Simulation summary

[DFT (r2SCAN)] indium gallium oxide (amorphous, 1 In per 5 Ga), O atom (bonded to 3 Ga; 2.59 Å from the defect) at an O vacancy holding one H (charge -1; as H on metal; the missing O was bonded to 3 Ga; nearest metals Ga at 1.4 Å, Ga at 1.9 Å, Ga at 2.0 Å, Ga at 3.2 Å and Ga at 3.5 Å) (remark: such values missed their lab check; a learned potential made the glass; metals trap two of the electrons, and in HSE06 such forms are almost never as stable as charge +1): electric quadrupole coupling constant C_Q of the O-17 nucleus = 6.26 MHz, electric field gradient asymmetry parameter = 0.25
[LAK on r²SCAN geometries] amorphous oxide with a metal composition of In:Ga:Zn = 4:1:1, O atom (bonded to 4 In; 3.70 Å from the defect) at an O vacancy (charge +2; the missing O was bonded to 2 In and 1 Zn; nearest metals In at 2.3 Å, Zn at 2.4 Å, In at 2.6 Å, Zn at 2.9 Å and In at 3.1 Å) (remark: such values missed their lab check; a learned potential made the glass): electric quadrupole coupling constant C_Q of the O-17 nucleus = -1.34 MHz
[DFT (r2SCAN)] indium zinc oxide (amorphous, 1 In per 1 Zn), O atom (bonded to 2 In and 3 Zn; to 2 In and 2 Zn without the defect; 3.10 Å from the defect) at interstitial H (charge +1; as a hydroxyl; nearest metals In at 2.6 Å, In at 2.7 Å, In at 2.8 Å, Zn at 3.0 Å and In at 3.1 Å) (remark: such values missed their lab check; a learned potential made the glass): electric quadrupole coupling constant C_Q of the O-17 nucleus = 0.86 MHz, electric field gradient asymmetry parameter = 0.51
[HSE06 on r²SCAN geometries] amorphous InGaZnO4 quenched at 270 K/ps, O atom (bonded to 1 In and 2 Ga; 3.25 Å from the defect) at an O vacancy with one H 2.7 Å away (charge -1; as H on metal; the missing O was bonded to 1 In, 1 Ga and 1 Zn; the metals nearest to the vacant site are In at 1.3 Å, Ga at 1.6 Å, Zn at 2.7 Å, In at 3.1 Å and Ga at 3.4 Å) (remark: such values missed their lab check; a learned potential made the glass; metals trap two of the electrons, and in HSE06 such forms are almost never as stable as charge +1): electric quadrupole coupling constant C_Q of the O-17 nucleus = 5.59 MHz
[LAK on r²SCAN geometries] amorphous oxide with a metal composition of In:Ga:Zn = 3:2:1, O atom (bonded to 3 In and 1 Ga at 2.02 to 2.35 Å), no defects, quench #5 (remark: such values missed their lab check; a learned potential made the glass; the sign means little, as η is near 1): electric quadrupole coupling constant C_Q of the O-17 nucleus = -2.92 MHz
[r²SCAN with semicore states] gallium zinc oxide (amorphous, 1 Ga per 1 Zn), O atom (bonded to 2 Ga and 1 Zn at 1.80 to 2.02 Å), no defects, quench #6 (remark: such values missed their lab check; a learned potential made the glass; the sign means little, as η is near 1): electric quadrupole coupling constant C_Q of the O-17 nucleus = 4.38 MHz
[LAK on r²SCAN geometries] amorphous oxide with a metal composition of In:Ga:Zn = 2:1:3, O atom (bonded to 2 In and 1 Ga at 1.83 to 2.09 Å), no defects, quench #7 (remark: such values missed their lab check; a learned potential made the glass): electric quadrupole coupling constant C_Q of the O-17 nucleus = 3.66 MHz
[r²SCAN with semicore states] amorphous oxide with a metal composition of In:Ga:Zn = 1:3:6, O atom (bonded to 1 In, 1 Ga and 2 Zn at 1.88 to 2.18 Å), no defects, quench #5 (remark: such values missed their lab check; a learned potential made the glass): electric quadrupole coupling constant C_Q of the O-17 nucleus = 2.29 MHz
[LAK on r²SCAN geometries] amorphous In-Ga oxide (In:Ga = 1:1), O atom (bonded to 1 In and 2 Ga at 1.78 to 2.14 Å), defect-free, quenched sample 8 (remark: such values missed their lab check; a learned potential made the glass): electric quadrupole coupling constant C_Q of the O-17 nucleus = 5.59 MHz
[DFT (r2SCAN)] amorphous In-Ga-Zn oxide (In:Ga:Zn = 3:1:1), O atom (bonded to 2 In, 1 Ga and 1 Zn; 2.22 Å from the defect) at an O vacancy with one H 4.0 Å away (charge -1; as H on metal; the missing O was bonded to 2 In and 2 Zn; the metals nearest to the vacant site are Ga at 1.6 Å, In at 1.6 Å, Zn at 2.1 Å, Ga at 3.2 Å and Zn at 3.4 Å) (remark: such values missed their lab check; a learned potential made the glass; it may ionize in a larger cell; metals trap two of the electrons, and in HSE06 such forms are almost never as stable as charge +1): electric quadrupole coupling constant C_Q of the O-17 nucleus = 2.58 MHz, electric field gradient asymmetry parameter = 0.28
[HSE06 on r²SCAN geometries] indium zinc oxide (amorphous, 2 In per 1 Zn), O atom (bonded to 2 In and 2 Zn; 3.85 Å from the defect) at an O vacancy with one H 3.8 Å away (charge -1; as H on metal; the missing O was bonded to 3 In and 1 Zn; the metals nearest to the vacant site are Zn at 1.8 Å, In at 1.8 Å, In at 2.2 Å, Zn at 2.9 Å and In at 3.2 Å) (remark: such values missed their lab check; a learned potential made the glass; it may ionize in a larger cell; metals trap two of the electrons, and in HSE06 such forms are almost never as stable as charge +1): electric quadrupole coupling constant C_Q of the O-17 nucleus = 2.33 MHz
[HSE06 on r²SCAN geometries] amorphous oxide with a metal composition of In:Ga:Zn = 1:2:1, O atom (bonded to 1 In, 1 Ga and 1 Zn; 3.85 Å from the defect) at interstitial H (charge -1; as a hydroxyl; nearest metals Ga at 2.4 Å, Zn at 2.6 Å, In at 3.0 Å, Ga at 3.1 Å and Ga at 3.5 Å) (remark: such values missed their lab check; a learned potential made the glass; it may ionize in a larger cell; metals trap two of the electrons, and in HSE06 such forms are almost never as stable as charge +1): electric quadrupole coupling constant C_Q of the O-17 nucleus = 5.62 MHz